First-principles data

tetragonal Bi2NiO4 in P4_2/mbc, #135 by r²SCAN -> average volume per atom 15.8 Å3/atom
cubic Ta4Ni7Al4 in P-43m, #215 by r²SCAN -> incompressibility 196 GPa
tetragonal TaMn6RuAs2 in P4mm, #99 by r²SCAN -> calculated density 8.61 g/cc, decomposition energy ΔEd (compound minus competing phases) 78 meV atom⁻¹, cohesive energy 4.16 eV/atom, DOS at EF 0.57 per eV per atom
YInO3 in R-3 by HSE06+D3 -> formation energy -2.71 eV/atom